DFT results

Crystal; Symmetry; Functional; Remark; Electron effective mass [m_e]
BaB2SiSe6; P1; DFT-PBEsol; doubtful; 0.45
monoclinic Na2Ga2S3Se; C2, monoclinic; DFT-r2SCAN; -; 0.29